With r2SCAN, we obtain for w-AlN:In with In at 8.33% of cation sites ((0001) film at +3% biaxial strain, one quasi-random Al44In4N48 cell, single domain) (remark: the same calculation in r2SCAN+rVV10 missed its lab check) a piezoelectric constant d33,f of a clamped film (along its normal) of 6.86 pm/V.
With LDA, we obtain for the polar Pca2₁ phase of HfO2 with 6.25 cat.% Ti (clamped to the polar phase's (111) plane at -3% biaxial strain, in its own lowest orientation, one quasi-random Hf30Ti2O64 cell) (remark: not checked against measurements) an energy relative to the polar Pca21 film of -0.9 meV per formula unit.
With BEEF-vdW on rescaled rev-vdW-DF2 geometries, we obtain for Zn_Si in MoSi2(112) (tetragonal phase, Si termination, depth 2.5 Å) (remark: the same calculation in rev-vdW-DF2 missed its lab check on pure metals) a substitution energy (Zn taken from solid Zn, Si returned to solid Si) of 1.20 eV and a segregation energy (from the like site 4.4 Å deep, negative if this site is favored) of -0.08 eV.
With r2SCAN, we obtain for zincblende GaN with 25% Sc cation substitution (stress-free, one quasi-random Ga36Sc12N48 cell) a lattice constant a of 4.593 Å.
Calculations on a surface O atom (bonded to H and Si, and to Y of the adsorbate; 0.1 Å above the adsorbate-free surface's top heavy atom) beside intact adsorbed Y(MeCp)3 on α-cristobalite SiO2(101) with 4.9 single silanols per nm² (coverage 0.61 per nm²) with r²SCAN ΔSCF on r²SCAN+rVV10 geometries (remark: its lab check passed, but had no case like this) yield a core-level O 1s binding energy (from the vacuum level of the adsorbate-free surface, calibrated to one measured line) of 538.65 eV, a core-level O 1s binding-energy shift (relative to the substrate's own line) of 0.67 eV, an initial-state part of the O 1s shift (relative to the substrate's own line) of 0.69 eV and a final-state (screening) part of the O 1s shift (relative to the substrate's own line) of -0.02 eV.
Calculations on the elementary step Pt(CH3)* + O* → Pt(CH2)* + OH* on Pt(111) with RPBE//rev-vdW-DF2 (remark: this method puts whole depositions too far uphill) yield a reaction energy (each species adsorbed separately) of 0.22 eV.
With r2SCAN, we obtain for an O atom (bonded to 3 In; to 3 In and 1 Ga without the defect; 3.03 Å from the defect) at an O vacancy (charge +2; the missing O was bonded to 3 In; nearest metals In at 2.6 Å, In at 2.6 Å, In at 2.7 Å, In at 3.1 Å and In at 3.5 Å) in In-Ga-Zn oxide (amorphous, 3:1:1 metal atomic ratio) (remark: not checked against measurements; a learned potential made the glass; without the cell's charged background, about 0.2 eV higher per unit of positive charge; with the core hole its sign may differ) an initial-state O 1s binding-energy shift (relative to its element's mean in the defect-free film) of 0.47 eV and an initial-state O 1s binding-energy shift (relative to the same atom without the defect) of 0.24 eV.
With harmonic transition-state theory on optB88-vdW//rev-vdW-DF2, we obtain for AlH(CH3)* → Al(CH3)* + H* on the Al-terminated RuAl(100) surface (remark: the same calculation in rev-vdW-DF2 missed its lab check on barriers) a log10 of the forward rate constant in s⁻¹ (200 °C) of 3.6, a log10 of the forward rate constant in s⁻¹ (300 °C) of 5.2, a log10 of the forward rate constant in s⁻¹ (400 °C) of 6.3 and a log10 of the backward rate constant in s⁻¹ (300 °C, per site at unit coverages) of 11.0.
With HSE06, we obtain for a threefold-coordinated Ge atom with one dangling bond and three Ge neighbours, near the interface between GeO2 and Ge(111) (1.0 Å into the Ge from interface 1) (remark: one site in one model; one charge is only metastable; this method failed its lab check on Si and SiC) a vertical level above valence band of Ge (charge +1 to 0) of 0.06 eV, a relaxation energy after the vertical transition (charge +1 to 0) of 0.28 eV, a vertical level above valence band of Ge (charge 0 to +1) of -0.51 eV, a relaxation energy after the vertical transition (charge 0 to +1) of 0.28 eV and a mass-weighted displacement ΔQ between the charge states (+1/0) of 4.2 amu^½ Å.
Calculations on the (33-61) twin boundary in WC-type MoP with PBEsol (remark: not checked against measurements) yield a work of separation of 3.54 J/m².
Calculations on an O atom (neighbours Ga at 1.81 Å (which has 4 O), Zn at 1.92 Å (4 O), Zn at 1.95 Å (4 O)) in In-Ga-Zn oxide (amorphous, 1:1:4 metal atomic ratio) (defect-free, quenched sample 4, 1 eV broadening, energy scale calibrated to ZnO's measured peak) with r²SCAN with a full core hole (remark: such values missed their lab check; a learned potential made the glass) yield an onset of the O K-edge absorption (where the cross-section reaches 0.25 Mb) of 532.29 eV, a centroid of the O K-edge absorption (over 528 to 548 eV) of 538.56 eV, a peak energy of the O K-edge absorption (1st of 3 peaks) of 535.7 eV, a peak energy of the O K-edge absorption (2nd of 3 peaks) of 540.4 eV and a peak energy of the O K-edge absorption (3rd of 3 peaks) of 546.8 eV.
Calculations on the initial uptake of Hf(NO3)4 after the inhibitor (dimethylamino)trimethylsilane (100 Pa; a full layer wherever it stays) on clean W(110) compared with amorphous SiO2 with an OH density of 4.1 nm⁻² (precursor at 10 Pa) with transition-state theory on rev-vdW-DF2//r²SCAN+rVV10 (no better than guessing on published processes) (remark: this method missed its lab check on sticking probabilities; first steps on ideal surfaces, not a film's selectivity; one patch of a glass that a learned potential made; the slab has a lower form; this approach missed its lab check on selectivity; uptake on SiO2 may be too high; uptake on W(110) may be too high) yield a log10 of the uptake rate on W(110) over that on SiO2 (150 °C) of 25.8 and a log10 of the uptake rate on W(110) over that on SiO2 (250 °C) of 22.0.
With scalar-relativistic Hartree-Fock, we obtain for an isolated pair of neutral Co and Zr atoms (lowest electronic state found, relative to the separate atoms) (remark: not checked against measurements) an interaction energy (0.6 Å apart) of 975.4 eV, an interaction energy (0.7 Å apart) of 534.5 eV, an interaction energy (0.8 Å apart) of 296.2 eV, an interaction energy (0.9 Å apart) of 171.1 eV, an interaction energy (1 Å apart) of 102.6 eV and an interaction energy (1.1 Å apart) of 63.15 eV.
With optB88-vdW//PBE0-D3(BJ), we obtain for the gas-phase reaction AlH2(Me-amd) → AlH2(CH3NC(CH3)NCH2) + H (Me-amd: N,N'-dimethylacetamidinate) (remark: not checked against measurements) a reaction enthalpy at 298 K of 349.0 kJ/mol.
With r2SCAN, we obtain for the Σ83 (735)[11-2] symmetric tilt grain boundary in bcc W a shortest W-W distance of 2.44 Å.
Calculations on the reaction GeH4(g) → GeH3* + H* (dissociative adsorption) at the two atoms of one dimer (bare Si and bare Si) on clean Si(001)-2×1 (2.36 nm² cell) with r²SCAN+rVV10 yield a zero-point correction to the activation barrier (from the adsorbed state) of -0.02 eV, a zero-point correction to the transition-state energy (relative to the separated reactants) of 0.00 eV, a zero-point correction to the adsorption energy before reaction of 0.03 eV and a zero-point correction to the reaction energy (from the separated reactants to the product) of 0.05 eV.
Calculations on a vacant O site with H and F introduced, near the interface of amorphous SiO2 on amorphous InGaZnO4 (5.6 Å into the amorphous SiO2 from interface 1) with HSE06 (remark: one site in one model; not checked against measurements) yield a binding energy (positive if bound) relative to a free H atom and a free F atom (charge +2 before and after) of 7.92 eV, a binding energy (positive if bound) relative to a free H atom and a free F atom (charge 0 before and after) of 7.49 eV, a binding energy (positive if bound) relative to a free H atom and a free F atom (Fermi level at the VBM of amorphous InGaZnO4) of 7.92 eV, a binding energy (positive if bound) relative to a free H atom and a free F atom (Fermi level at mid-gap of amorphous InGaZnO4) of 7.92 eV and a binding energy (positive if bound) relative to a free H atom and a free F atom (Fermi level at the CBM of amorphous InGaZnO4) of 7.92 eV.
With HSE06 ΔSCF on r²SCAN+rVV10 geometries, we obtain for a C atom (bonded to 2 H, C and Al; one of 3 alike) of intact adsorbed AlEt3 on amorphous HfO2 with 6.7 OH per nm² (coverage 0.84 per nm²) (remark: its lab check passed, but had no case like this; one small patch, and a learned potential made the glass) a core-level C 1s binding energy (from the vacuum level of the adsorbate-free surface, calibrated to one measured line) of 287.49 eV.
With HSE06 on r²SCAN geometries, we obtain for an O atom (bonded to 1 In and 2 Ga; 2.51 Å from the defect) at an O vacancy holding two H (charge 0; as two H on metals; the missing O was bonded to 3 In; nearest metals In at 2.0 Å, In at 2.2 Å, In at 2.3 Å, Ga at 3.0 Å and Zn at 3.1 Å) in In-Ga-Zn oxide (amorphous, 4:2:3 metal atomic ratio) (remark: such values missed their lab check; a learned potential made the glass) a quadrupole coupling C_Q of ¹⁷O of 4.37 MHz.
Calculations on the gas-phase dissociation HfCl3(O2CH) → HfCl2(O2CH) + Cl with B2GP-PLYP-D3(BJ)//ωB97X-D3(BJ) (remark: not checked against measurements) yield a bond dissociation energy at 0 K of 5.24 eV.
With LDA, we obtain for a periodic (001) heterostructure of alternating B1-phase MgO and BeO layers (3 and 1 cation planes in turn, stress-free, space group Pmc21, pseudocubic axes a ≤ b, single domain at 0 K and fixed strain) (remark: not checked against measurements; functionals disagree over twofold along one direction; functionals give different space groups; r2SCAN+rVV10 misses the rise in permittivity seen in real (Be,Mg)O films) a mean static permittivity of 18.1, a static permittivity normal to the layers of 34.6, a static permittivity along a of 9.74, a static permittivity along b of 9.93 and a static permittivity along c of 34.6.
Calculations on the nonpolar orthorhombic Pbcn polymorph of Hf0.5Zr0.5O2 (clamped to the polar phase's (001) plane at 0% biaxial strain, in its own lowest orientation, one quasi-random Hf16Zr16O64 cell) with HSE06 on r²SCAN+rVV10 geometries (remark: not checked against measurements) yield a highest filled level relative to the polar Pca21 film's (aligned at the anions) of -0.37 eV and a lowest empty level relative to the polar Pca21 film's (aligned at the anions) of 0.09 eV.
Calculations on the reaction BH2(CF3)(g) + e⁻ → BH2⁻(g) + CF3(g) with PBE0-D3(BJ)//ωB97X-D3(BJ) (remark: not checked against measurements; a ground state's spin is unsure) yield a thermochemical threshold energy at 0 K of 3.82 eV.
With CCSD(T)//PBE0-D3(BJ), we obtain for the gas-phase reaction BEt3 → BHEt2 + C2H4 (remark: not checked against measurements) a reaction enthalpy at 298 K of 133.3 kJ/mol.
With PBEsol, we obtain for the polar Pca2₁ phase of Hf0.5Zr0.5O2 with 6.25 cat.% Ti (stress-free, one quasi-random Hf15Zr15Ti2O64 cell, single domain, axis 1 the long one and 3 along the polarization as counted from fluorite) (remark: not checked against measurements) a piezoelectric constant e33 of -1.67 C/m², a piezoelectric constant e31 of -2.27 C/m², a piezoelectric constant e32 of -1.94 C/m², a piezoelectric constant e15 of -0.42 C/m² and a piezoelectric constant e24 of 0.73 C/m².
With r2SCAN, we obtain for an O atom (bonded to 1 In and 2 Ga; 3.48 Å from the defect) at an O vacancy (charge 0; the missing O was bonded to 1 In and 2 Ga; nearest metals Ga at 1.6 Å, In at 2.2 Å, Ga at 3.1 Å, Ga at 3.7 Å and In at 3.8 Å) in amorphous oxide of In and Ga in the atomic ratio 1:1 (remark: such values missed their lab check; a learned potential made the glass; the sign means little, as η is near 1) a quadrupole coupling C_Q of ¹⁷O of -3.29 MHz and a field-gradient asymmetry η of 0.99.
Calculations on CFC(O)O(a) → CC(O)O(a) + F(a) on the Ir(111) facet with r²SCAN+rVV10//rev-vdW-DF2 (remark: the same calculation in rev-vdW-DF2 missed its lab check) yield an activation barrier from the adsorbed reactant of 0.58 eV.
With r²SCAN+rVV10, we obtain for the band of the Si-H stretch of SiH bonded to two Ge and Si (one mode per cell) at the reacting site after the step SiH2Cl2(g) → SiHCl2* + H* (at the two atoms of one dimer (bare Si and bare Si)) on clean Si0.5Ge0.5(001)-2×1 (2.5 nm² cell) (remark: the product may have lower forms) a mean length of the stretching bonds of 1.492 Å and a Cartesian force constant between the bond's two atoms (along the bond) of 16.2 eV/Å².
Calculations on Te on Rh's site at the coherent twin boundary on (111) in Rh (Fm-3m) with PBEsol on r²SCAN geometries (remark: not checked against measurements) yield a segregation energy (on the site nearest the fault plane, negative if bound) of -0.041 eV and a segregation energy (on the lowest site near the fault, negative if bound) of -0.050 eV.
With r²SCAN+rVV10//rev-vdW-DF2, we obtain for SiBr2Cl adsorbed on Si/Ti-terminated C54-TiSi2(131) (axes a < b < c) (remark: the same calculation in rev-vdW-DF2 missed its lab check) a formation energy (against HCl(g), SiH4(g), HBr(g) and H2(g)) of -4.71 eV.
With ωB97M-V/C-PCM//B3LYP-D4, we obtain for the nucleophilic cleavage by F⁻ of the Si–N bond in the Si(OH)3-NHSiH3 cluster model of Si3N4 in aqueous media (3 further explicit waters, etchant at 1 mol/L, associative path) (remark: this method missed its lab check; ωB97M-V's Si-N barriers are far below those from measured etch rates) a Gibbs energy barrier at 25 °C (largest rise from the reactants or any minimum reached first) of 61.1 kJ/mol and a log10 of the Eyring rate per bond in s⁻¹ (25 °C, 1 mol/L of etchant) of 2.1.
Calculations on the Mo/O/Mo sandwich with bcc (110) leads and an O coverage of 7.1 atoms/nm² (listed from the bottom up, close-packed rows parallel) with LAK + Landauer transport (remark: the same calculation in r2SCAN missed its lab check on sharp joins of pure metals; an idealized interface; a lower structure may exist) yield a specific resistance of 1.05 fΩ m², a mean electron reflection probability of 54.0 % and a Landauer conductance per area of 0.5139 ×10¹⁵ S/m².